First-principles data

1. Cu5 Ge1 in R32, #155: DFT (r2SCAN) formation enthalpy 0.01 eV/atom
2. Br5 Co1 Cs3 in I4/mcm, #140: r2SCAN+U formation enthalpy -1.65 eV/atom